(001)-oriented ordered Ga0.2Al0.8 surface (C2/m, #12), 12.1 Å slab by PBEsol -> mean distance to the nearest neighbour 2.743 Å, distance between the film's outermost nuclei 10.68 Å, shortest distance between two atoms 2.708 Å
In2AlGa3N6 (P31m, #157) by PBEsol0 (remark: doubtful: it includes the strain energy of another functional's geometry) -> energy of mixing from GaAlN2 and GaInN2 in the P3m1 structure -19.03 meV/atom